First-principles data

GGA-PBE predicts that orthorhombic LuRh₂B₂ (Fddd) has a formation energy of -0.6 eV atom⁻¹. r²SCAN+U gives triclinic Li₃NiF₆ (P1) a formation energy of -2.7 eV atom⁻¹. GGA-PBE gives BaMg2Sn2 (P4/nmm) a formation energy of -0.5 eV atom⁻¹. GGA-PBE predicts that tetragonal NaTaH₆ (P4/nbm) has a net spin moment of 0.0 μB/atom.